| crystal | space group | theory | result |
|---|---|---|---|
| ZnInSb2 | I-42d | r²SCAN+rVV10 | Zn 3d projected DOS at the Fermi level (states/eV per Zn atom) 0.036; In 5s projected DOS at the Fermi level (states/eV per In atom) 0.014; In 5p projected DOS at the Fermi level (states/eV per In atom) 0.22; Sb 5s projected DOS at the Fermi level (states/eV per Sb atom) 0.017; Sb 5p projected DOS at the Fermi level (states/eV per Sb atom) 0.88 |
| sodium thorium sulfide (Na₄ThS₄) | C2/m, no. 12 | r²SCAN+rVV10 shifted to the HSE06 gap | refractive index at 589 nm at 26° to the c axis 2.04; nb(589 nm) 2.13; n (λ = 589 nm, E at 58° to a) 2.15 |
| thallium magnesium indium bromide (TlMgInBr₆) | P312, no. 149 | HSE06 hybrid DFT | theoretical Eg (direct) 3.28 eV; theoretical Eg^SOC 3.09 eV; theoretical lowest direct energy gap with spin–orbit effects 3.15 eV |
| lithium chromium sulfide (Li₈CrS₆) | P6₃cm, no. 185 | r2SCAN meta-GGA | energy above the convex hull 75 meV/atom; cohesive energy Ec 3.58 eV atom⁻¹; ρ_calc 1.86 g/cc |
| AsP₃ | R3m, no. 160 | r²SCAN+rVV10 | theoretical bandgap 0.22 eV |
| strontium zirconium fluoride (Sr₃ZrF₁₀) | Cmcm, no. 63 | r²SCAN + SOC | valence-band spin-splitting energy 0.00 meV; spin-splitting coefficient αVB 0.00 eV Å; conduction-band spin splitting 0.00 meV; CB spin-splitting coefficient α 0.00 eV Å |
| cesium scandium neptunium sulfide (CsScNpS₅) | Cmcm, no. 63 | r²SCAN+rVV10 | occupation n_5p per Cs atom 6.0; barycentre of the filled part of the Cs 5p band referenced to the valence band edge Ev -8.49 eV; occupation n_3d per Sc atom 1.6; occupation n_6d per Np atom 2.4; occupation n_5f per Np atom 3.9; barycentre of the filled part of the Np 5f band referenced to the valence band edge Ev -1.30 eV |
| Zr₆IrAu intermetallic | I4/mmm, no. 139 | r2SCAN meta-GGA | DOS at EF with SOC 0.70 per eV per atom |